First-principles data

formula & space group & method & result \\
\hline
Hg2CuTi-type CoGeMn2 & - & PBEsol+DMFT & largest persistent d-electron local moment in the paramagnet 2.787 μ_B; instantaneous d-shell moment (maximum over sites) 3.109 μ_B \\
AuC2Ti4Zn & P-6m2, no. 187 & HISS & calculated energy band gap 0.00 eV \\